At the r2SCAN level, MoLu$_2$O$_6$ (I4$_1$/acd) shows an electrons per atom (filled shells, O 2p) of 4.8 and a band centre from the valence band top (filled shells, O 2p) of -2.83 eV. At the r2SCAN level, Pd$_3$Co$_4$ (I4/mmm) shows a log moment slope with log volume of 0.30 and a hydrostatic bulk modulus of 192 GPa. At the r2SCAN + spin-orbit coupling level, triclinic C15H17AgN2O2S (P-1, no. 2) shows a r2SCAN gap with the coupling of 3.00 eV. At the r2SCAN level, Na$_2$PtB$_2$O$_6$ (R-3) shows a mean electron effective mass of 2.60 m_e.